According to RPBE//rev-vdW-DF2, the surface step CH₂C(CH)CH₂O* + O* → CH₂C(C)CH₂O* + OH* on the (10-15) face of ruthenium has a reaction barrier referenced to the separately adsorbed reactants of 1.28 eV.
At the optB88-vdW//rev-vdW-DF2 level, HF(a) + O(a) → OH(a) + F(a) on Mo(111) (remark: the same calculation in rev-vdW-DF2 missed its lab check) shows a reaction barrier referenced to the separately adsorbed reactants of 0.20 eV.